DFT results

We ran mBEEF on Fe2WCSn (P4/mmm) and found that its computed energy band gap is 0.0 eV.
When WTi2IrO8 (Cmm2) (+1.5% uniaxial deformation along [001]) is calculated with PBEsol, the computed energy band gap is 0.0 eV.
We ran SCAN on TaSn2S2Se4 (P3m1) and found that its computed energy band gap is 0.0 eV.
When Mg2HgZn2Te5 (I-4m2) is calculated with r2SCAN0, the computed energy band gap is 2.8 eV.
When C28H22O2S4 (P21/c) (at 0.5 GPa) is calculated with HSE06+D3(BJ) (remark: doubtful: the cell isn't fully relaxed), the computed energy band gap is 1.7 eV.
We ran evGW@r2SCAN on Pb3Zn2S2Te3 (Cm) and found that its computed energy band gap is 1.0 eV.
We ran HSE06 on Gd2Rh3Al (R-3m) (at 2.5 GPa) and found that its computed energy band gap is 0.0 eV.
When VPtSe2Te2 (P-3m1) is calculated with HSE06, the computed energy band gap is 0.0 eV.
We ran HSE06 on rutile tungsten dioxide and found that its computed energy band gap is 0.0 eV.
When CaPO3 (R-3) is calculated with HSE06, the computed energy band gap is 2.7 eV.
When Cd4HgS2Te3 (Cm) is calculated with HSE06, the computed energy band gap is 1.0 eV.
When AlAg3 (Pm-3m) is calculated with HSE06, the computed energy band gap is 0.0 eV.
When HgCd3Zn4Te8 (R3m) (applied [0001]–[1-100] shear of +3.6%) is calculated with HSE06, the computed energy band gap is 1.3 eV.
We ran HSE06 on TiIr (P4/mmm) (-2.4% uniaxial strain along [001], other dimensions held) and found that its computed energy band gap is 0.0 eV. In experiments on unstrained TiIr (phase not stated), the band gap is 0 eV (a metal, no gap).
We ran PBEsol on InGaAs2 (Imma) and found that its computed energy band gap is 0.0 eV. Experiment gives Ga0.5In0.5As (alloy, F-43m) a band gap of 0.72 eV (polycrystal, 300 K, direct, n = 5e16 to 2.5e18 cm-3, photoconductivity).
We ran DD-r2SCANH on C2N2Se3 (Pnma) (at 3 GPa) and found that its computed energy band gap is 3.4 eV.